First-principles data

Cs₂ZrBrCl₅ (space group Cm) was studied in WC (remark: doubtful: it includes the strain energy of another functional's geometry), where its ΔH_mix relative to Cs₂ZrCl₆ (P3̄m1) and Cs₂ZrBr₆ (P3̄m1) equals 2.087 meV/atom.